When the (011) surface plane of Cu3YbBa2O7 in Pmmm (outermost layer half a plane of Ba, subsurface Cu) is calculated with r2SCAN, the work function φ is 3.89 eV.
We ran r²SCAN+rVV10 on the (001) surface of SrZnBi2 in I4/mmm (ending in Sr over Bi) and found that its work function φ is 2.22 eV.
When the (001) surface plane of Ir3Co in I4/mmm (outermost layer 2 Ir, subsurface CoIr) is calculated with r2SCAN, the work function φ is 5.44 eV.
When the (101) surface of CaRh2Si2 in I4/mmm (ending in half a plane of Ca over Rh) is calculated with r2SCAN, the work function φ is 3.03 eV.
We ran r2SCAN on the (110) surface plane of CdNi4Yb in F-43m (outermost layer half a plane of Ni, subsurface YbNi2Cd) and found that its work function φ is 4.03 eV.
We ran r2SCAN on the (11-21) surface plane of PdNiAs in P-62m (outermost layer NiAs, subsurface Pd) and found that its work function φ is 4.91 eV.
When the (02-21) surface plane of Al8Cr5 in R3m (outermost layer Cr, subsurface Al) is calculated with r2SCAN, the work function φ is 4.03 eV.
We ran r2SCAN on the (001) surface of Fe5SiB2 in I4/mcm (ending in 2 Fe over FeB2) and found that its work function φ is 4.18 eV.
When the (101) surface plane of Ni2CaP2 in I4/mmm (outermost layer half a plane of Ca, subsurface Ni) is calculated with r2SCAN, the work function φ is 2.32 eV.
When the (010) surface of Cr2ZrTaO8 in Cmmm (ending in 2 O over Cr2ZrTaO4) is calculated with r2SCAN, the work function φ is 6.53 eV.
We ran r2SCAN on the (100) surface plane of Zn3TiZr2 in P4/mmm (outermost layer Zr2Ti, subsurface 3 Zn) and found that its work function φ is 3.91 eV.
When the (010) surface plane of ReGdB4 in Pbam (outermost layer B, subsurface B and Gd) is calculated with r2SCAN, the work function φ is 4.04 eV.